Computed values

Task: estimate the r2SCAN+rVV10 result for I12Sn7Te in R-3.
Answer: volume 40.6 Å3/atom

Q: What does vdW-DF-cx give for GeTe2 in P-3m1?
A: The volume is 27.1 Å3/atom.